* In4Ga4As3Sb5 (Pmm2), Se at the As position (Se_{As}) (site 3 of 3), 1 of 6 replaced: SOGGA (remark: doubtful) substitution energy -0.14 eV
* Pd2Si (P31m), W at the Si position (W_{Si}) (site 2 of 2), 1 of 9 replaced: PBEsol substitution energy 3.28 eV
* Y5Ir3 (P63/mcm), Lu substituting for Y (14-fold site), 1 in 20: PBEsol substitution energy -0.21 eV
* Y4SiGeTe2 (P2/m), Bi at the Te position (Bi_{Te}) (site 1 of 2), 1 of 8 replaced: r2SCAN+rVV10+SOC (remark: doubtful: it includes the strain energy of another functional's geometry) substitution energy 1.81 eV
* Cu2CdSnTe4 (I-42m), As substituting for Cd, 1 in 4: optB88-vdW (remark: doubtful: it includes the strain energy of another functional's geometry) substitution energy 1.77 eV
* V2O3F3 (P1), Mo at the vanadium position (Mo_{V}) (site 1 of 4), 1 of 12 replaced: r2SCAN (remark: doubtful: two programs disagree under PBEsol) substitution energy 1.49 eV
* K4Re2OCl10 (Fmmm), W at the Re position (W_{Re}), 1 of 4 replaced: LDA (remark: not the ground state; doubtful: it includes the strain energy of another functional's geometry) substitution energy -1.12 eV
* YbAu4 (C2/m), Li at the Au position (Li_{Au}), 1 of 24 replaced: MACE-MPA-0 (machine-learned potential) substitution energy -0.59 eV
* wurtzite InAs, Ag at the In position (Ag_{In}), 1 of 18 replaced: PET-OMat-S (machine-learned potential) substitution energy 1.63 eV
* L12 FePd3 (Pm-3m), Pt substituting for Fe, 1 in 8: r2SCAN (remark: doubtful) substitution energy 0.32 eV
* BaCa3Ir (R-3m), Sr substituting for Ba, 1 in 7: MACE-MPA-0 (machine-learned potential) substitution energy -0.06 eV
* Sc4SnBiN2 (P-6m2), P at the N position (P_{N}), 1 of 8 replaced: PBEsol substitution energy 1.69 eV
* MgHgSe2 (P1), Sb at the Hg position (Sb_{Hg}) (site 1 of 2), 1 of 8 replaced: BLYP (remark: doubtful: it includes the strain energy of another functional's geometry) substitution energy 1.26 eV
* Li7TaO6 (R3), S at the O position (S_{O}) (6-fold site), 1 of 24 replaced: PBEsol substitution energy 3.25 eV
* Sr2ZnSb2 (Ibam), Ge at the Sb position (Ge_{Sb}), 1 of 12 replaced: N12 (remark: doubtful: it includes the strain energy of another functional's geometry) substitution energy 1.25 eV
* Cd5Zn2Se7 (Cm), P at the Se position (P_{Se}) (site 1 of 7), 1 of 21 replaced: LDA (remark: doubtful: it includes the strain energy of another functional's geometry) substitution energy 1.88 eV
* CaHfPd6 (P4/mmm), Ba substituting for Ca, 1 in 4: SG4 (remark: doubtful: it includes the strain energy of another functional's geometry) substitution energy 0.93 eV
* MoNiAl10 (R-3), Fe at the Ni position (Fe_{Ni}), 1 of 4 replaced: MACE-MPA-0 (machine-learned potential) substitution energy -0.08 eV
* PNO (P32), As substituting for P, 1 in 18: PBEsol+D3 (remark: doubtful: it includes the strain energy of another functional's geometry) substitution energy 3.73 eV
* SrMgPdGe2 (I-4m2), Cd at the Pd position (Cd_{Pd}), 1 of 5 replaced: WC (remark: doubtful: it includes the strain energy of another functional's geometry) substitution energy 0.58 eV
* B4PAs2Sb (Pmm2), S substituting for P, 1 in 8: PET-MAD-S 1.6 (machine-learned potential) substitution energy 1.01 eV
* Pd3Bi (Pmma), P substituting for Bi (site 2 of 2), 1 in 8: r2SCAN+D3(BJ) substitution energy 0.46 eV
* MoFeRh14 (P4/mmm), Ni at the Rh position (Ni_{Rh}) (site 2 of 5), 1 of 28 replaced: PBEsol substitution energy -0.09 eV
* Sc6RuTe2 (P31m), Hf at the Sc position (Hf_{Sc}) (11-fold site), 1 of 18 replaced: HSE06 (remark: doubtful: the cells may differ in a second way, such as a distortion that only some of them made, so their differences needn't come from the stated change) substitution energy 0.63 eV